First-principles data

At the B3LYP-D4/C-PCM level, the oxidation of the Ge-Ge bond in the GeH2(OH)-GeH3 cluster (a model for germanium) by H2O2 in the presence of HF in aqueous medium (3 further explicit waters, etchant at 1 mol/L, its parts already together, multistep oxidation) (remark: this method missed its lab check; ωB97M-V's barriers for Ge and SiGe are far above those from measured etch rates) shows a Gibbs energy rise at 25 °C (between the two points that set ωB97M-V's barrier) of 98.0 kJ/mol.
According to B3LYP-D4/C-PCM, the cleavage of the Sc–O bond by aqueous OH⁻ in the Sc(OH)F(H2O)-OSc(OH)2(H2O) cluster model of Sc2O3 (3 further explicit waters, etchant at 1 mol/L, hydrolysis) (remark: this method missed its lab check; the metal has fewer neighbors than in many solids, so may react far more easily than its film; the metal may hold too few waters; ωB97M-V's barriers on metals are below measured ones; forms with a further bridge, which can be much lower, were left out) has a Gibbs energy rise at 25 °C (between the two points that set ωB97M-V's barrier) of 36.7 kJ/mol.
At the B3LYP-D4/C-PCM level, the cleavage of the Al–O bond by aqueous OH⁻ in the AlCl2(H2O)-OAl(OH)2(H2O) cluster model of Al2O3 (3 further explicit waters, etchant at 1 mol/L, hydrolysis) (remark: this method missed its lab check; the metal has fewer neighbors than in many solids, so may react far more easily than its film; the metal may hold too few waters; ωB97M-V's barriers on metals are below measured ones; forms with a further bridge, which can be much lower, were left out) shows a Gibbs energy rise at 25 °C (between the two points that set ωB97M-V's barrier) of 15.3 kJ/mol.
At the B3LYP-D4/C-PCM level, aqueous Si–Si bond cleavage in SiH(SiH3)F-SiH3 (a cluster model of silicon) by H2O with the assistance of H3PO4 (3 further explicit waters, etchant at 1 mol/L, associative path) (remark: this method missed its lab check) shows a Gibbs energy rise at 25 °C (between the two points that set ωB97M-V's barrier) of 120.3 kJ/mol.